Calculated properties

| Formula | Space group | Case | Functional | Remark | Result |
|---|---|---|---|---|---|
| Ba3Ga4O9 | P-1 | - | the Bethe-Salpeter equation for an X-ray absorption spectrum (on r2SCAN's bands) | at one of O's 9 sites | BSE absorption cross-section at the first O K-edge peak 1.47 Mb |
| LiSiS2 | P2/c | - | r2SCAN+rVV10 | - | net magnetic moment μ 0.00 μB/atom |
| Y12Co6Cu | Im-3 | - | DFT-r2SCAN | - | ratio of the two largest principal plasma energies (smaller/larger) 1; integrated solar absorptance A_sol of an optically flat surface 44 %; visible light transmittance of a film 10 nm thick 23 %; Q_LSP (−ε′/ε″) at 633 nm 0.00; R(633 nm) 51 %; ΔR between polarizations at 633 nm 0 points |
| Mg2TaN3 | Cmc21 | - | DFT-r2SCAN | - | net magnetic moment μ 0.00 μB/atom |
| Sc2SeS2 | Immm | - | derived from AMSET without the carriers' screening of phonons (r2SCAN's bands fitted to HSE06's, with spin-orbit coupling), and from the phonons' Boltzmann equation (r2SCAN+rVV10) | - | peak n-type ZT at 600 K with the lattice thermal conductivity scaled from 300 K 0.159 |
| Mg2CdTe3 | Cc | - | DD-RSH-CAM with spin-orbit coupling | - | theoretical band gap 3.00 eV |
| LiCu2O2 | Pnma | - | Meep, on r2SCAN with the gap of HSE06 | - | wire-grid PER at 365 nm 6.6 dB; wire-grid transmittance T at λ = 365 nm 86 % |
| PrPd4Ag | F-43m | - | phonons alone in r2SCAN, at 300 K | - | r2SCAN electron mean free path at room temperature, including any spin-orbit correction 5.2 nm; phonon contribution to the electrical resistivity at room temperature 26.18 μΩ·cm |
| Ba3Zn4 | Cmcm | - | DFT-r2SCAN | - | G 7 GPa; Young's modulus 19 GPa |
| Ti2PtGa | P4/mmm | (100) surface | DFT-r2SCAN | - | specific surface energy 1.74 J/m2 |
| Ba2YGaTe5 | Cmc2_1 | - | HSE06 with spin-orbit coupling | - | coefficient of the k-linear term in the conduction-band-edge spin splitting calculated with HSE06 0.69 eV Å; overall single-axis fraction of the CBM spin texture (HSE06) 93 %; difference between the minimum direct gap and the fundamental gap (HSE06+SOC) 0.00 eV; overall proportion of VBM spin polarization along one axis from HSE06 51 %; valley splitting energy at the top of the valence band with the HSE06 hybrid functional 0.000 meV; Rashba contribution to the spin texture at the conduction band edge (HSE06) 75 % |
| K4ZnW3O12 | P-1 | (1-10) surface | DFT-r2SCAN | - | specific surface energy 0.38 J/m2 |
| Ag2HgSiTe3Se | Cm | - | G₀W₀@r2SCAN (with r2SCAN's spin-orbit coupling added) | - | theoretical min. direct gap (G0W0, incl. SOC) 0.91 eV; theoretical energy of the minimum direct gap above E_g in G₀W₀ with SO coupling 0.00 eV |
| NbMn | Pm-3m | - | DFT-r2SCAN | - | crystal density 8.64 g/cm3; decomposition energy (negative if stable) 49 meV/atom; atomization energy per atom 4.81 eV atom⁻¹; D(E_F) 0.30 per eV per atom |
| Ti4TaC4 | I4/m | - | r2SCAN+rVV10 | - | hyperbolic bandwidth 0.00 eV; C* 8; CIE L* 77; CIELAB a* 2; colour coordinate b* 8; minimum plasma energy over polarizations 3.28 eV |
| Ba4GaO | P2_1/m | - | DFT-r2SCAN | - | G 8 GPa; Young's modulus 21 GPa |